Simulation summary

We ran r²SCAN on Nb substituting for Bi in Bi2O2Te (I4/mmm) (1 in 10) and found that its electronic density of states near the Fermi level (within about 0.4 eV) is 0.242 states/eV per atom. We ran r²SCAN on lead replacing titanium (PbTi) (site 2 of 3) in HfTi3C3N (R3m) (dopant: Pb, 16.7%) and found that its electronic density of states near the Fermi level (within about 0.4 eV) is 0.223 states/eV per atom. When Mo2RuAl5 (P4/mmm) is calculated with vdW-DF-cx, the electronic density of states near the Fermi level (within about 0.4 eV) is 0.728 states/eV per atom. When lead replacing gallium (PbGa) (site 2 of 2) in Sc9Ga3O2 (P-3m1) (1 out of 6) is calculated with r2SCAN+SOC, the electronic density of states near the Fermi level (within about 0.4 eV) is 0.866 states/eV per atom. When indium replacing magnesium (InMg) in Mg2Pd8Zn (Cmmm) (1 out of 6) is calculated with GGA-PBEsol, the electronic density of states near the Fermi level (within about 0.4 eV) is 0.733 states/eV per atom. When silicon replacing aluminum (SiAl) (site 1 of 2) in YNi2Al3 (P6/mmm) (1 out of 18) is calculated with HISS, the electronic density of states near the Fermi level (within about 0.4 eV) is 0.337 states/eV per atom. We ran r²SCAN on Mg3Pt12Ag (P4/mmm) and found that its electronic density of states near the Fermi level (within about 0.4 eV) is 0.738 states/eV per atom. When Ir2Ni3Cu3Al8 (P4mm) is calculated with optPBE-vdW, the electronic density of states near the Fermi level (within about 0.4 eV) is 0.336 states/eV per atom.